Calculated properties

Formula & Space group & Theory & Result \\
\hline
Bi6 Pt1 Te2 & P$\bar{3}$m1 & r2SCAN+D4 & net magnetic moment 0.0 μB per atom \\
Ge1 S2 Y3 & Immm & r²SCAN & bulk modulus 85 GPa \\
Ag1 Cs3 & P2$_{1}$/m & r²SCAN & volume 84 Å³ per atom \\
FeNi6Zn & P4/mmm & phonons alone in PBEsol, with the spins held in order, at 300 K & phonon-limited resistivity at 300 K 3.34 μΩ cm; phonon-limited mean free path of electrons at 300 K 40.3 nm \\
Ge4 Nd1 O12 Sr3 & P4/mmm & r2SCAN+rVV10, for the best-conducting or the mean polarisation & energy of the lowest plasmon for the best-conducting or the mean polarisation 1.70 eV \\
C1 Lu5 N4 & I4/mmm & r²SCAN & root-mean-square Fermi velocity 4.26 10⁵ m/s; plasma frequency along a 3.40 eV; plasma frequency along b 3.40 eV; plasma frequency along c 2.83 eV \\
Ge1 Mg2 O12 Pb3 V2 & I4$_{1}$/acd & r2SCAN+U & shear modulus 52 GPa; Young's modulus 134 GPa \\
ordered W$_{0.25}$Mo$_{0.75}$Se$_{2}$ & P$\bar{6}$m2 & r2SCAN+rVV10 & lattice thermal conductivity in its best direction at 300 K by the Boltzmann equation in r2SCAN 50.19 W/(m K) \\
Au2 Bi4 O9 & P$\bar{4}$2$_{1}$c & MPB, on r2SCAN with the gap of HSE06 & least pitch of two waveguides at 633 nm 656 nm \\
Nb1 Si1 V2 & P4$_{2}$/mmc & r²SCAN & shear modulus 87 GPa; Young's modulus 228 GPa \\
As2 Mg1 Si1 & C222 & r²SCAN & bulk modulus 65 GPa \\
F2 H4 Mg1 Sr2 & I4/mmm & r²SCAN & volume 14 Å³ per atom \\